Calculated properties

indium phosphide [F-43m], ordered substitutional alloy with Mg occupying 1/8 of the In sites, neutral In7MgP8 cell of symmetry F-43m by DFT (r2SCAN) → mean a-axis lattice parameter in terms of the host cell 5.891 angstrom